Calculated properties

GaAs, (H_i + Se_As) complex, charge +1, spin 1/2, about C3v symmetry, nucleus: As with 4 Ga at 2.42 to 2.45 Å, 4.61 Å from the atom with the most spin, mean of 3 alike by HSE06 hybrid DFT (remark: this charge is never the stable one; the isotropic part lacks core polarization; in a test radical the isotropic part was over 25% off the all-electron value) => isotropic hyperfine coupling to arsenic-75 18.4 MHz, ⁷⁵As anisotropic HFCC (A∥ − A_iso)/2 12.3 MHz